Simulation summary

Q: What does r²SCAN+U+rVV10 give for Ni6CrO8 (P-4m2)?
A: The ΔE_f is -1.28 eV per atom.

Q: What does HSE06, on the structure from r²SCAN, of the electrons alone, at long wavelengths give for RbAsP2O7 (C2)?
A: The HSE06 birefringence is 0.143 and the HSE06 refractive index is 1.569.

Q: What does strained cells' levels (r²SCAN, without spin-orbit coupling) give for Co3IrGe3Sb6Te3 (R-3) (temperature: 300, bands: hse06, carriers: electrons, doping: 19)?
A: The electron DP constant is 2.4 eV.

Task: estimate the HSEsol result for Sn17Ge2 (P1).
Answer: ΔE_f 0.13 eV per atom

Q: What does Boltzmann equation in the hybrid HSE06 give for Mg6TiO8 (Fm-3m)?
A: The proportion of lattice thermal conductivity due to interband phonon tunnelling at 300 K (Boltzmann transport, HSE06) is 6.68 %, the max-to-min anisotropy ratio of the phonon thermal conductivity at 300 K from HSE06 BTE calculations is 1.00, the HSE06 Boltzmann-transport lattice thermal conductivity κ_l along the poorest-conducting direction at 300 K is 11.57 W m⁻¹ K⁻¹, the average phonon linewidth as a percentage of frequency at 300 K from a BTE calculation at the HSE06 level is 1.60 % and the directionally averaged HSE06 κ_L at 300 K is 11.6 W m⁻¹ K⁻¹.

Task: estimate the DFT-r2SCAN result for Tl3InSb2Te2Se4 (P2/m).
Answer: ε(0) 120.6

Task: estimate the DFT-r2SCAN result for LiNbO3 (Pna21) (remark: with a line 71% as strong at 160 cm⁻¹).
Answer: frequency of the most intense Raman mode in the 120–400 cm⁻¹ range 178 cm-1

Q: What does DFT-r2SCAN give for the NdNiGe2 (111) surface (Cmcm) (treated as non-magnetic)?
A: The surface formation energy is 1.23 J/m^2.

Q: What does r²SCAN+rVV10 give for the Ag2Mg7Cd4I18Br6 (11-20) surface (P312)?
A: The surface formation energy is 0.30 J/m^2.

Task: estimate the DFT-r2SCAN result for RuVO4 (I41md).
Answer: modulus of rigidity (G) 90 GPa and Young's modulus 241 GPa

Q: What does DFT-HSE06 give for HgZnSiO4 (I-4)?
A: The calculated band gap is 2.79 eV.

Q: What does DFT-r2SCAN give for Ca7ZrIrZn (P4/nmm)?
A: The ⟨ε_2^inter⟩ (λ = 800–2500 nm) is 18.6, the average C_abs/V of a small sphere in water (λ = 700–1350 nm) is 8.1 μm² per μm³ and the average C_abs/V of a small sphere in water (λ = 400–700 nm) is 51.3 μm² per μm³.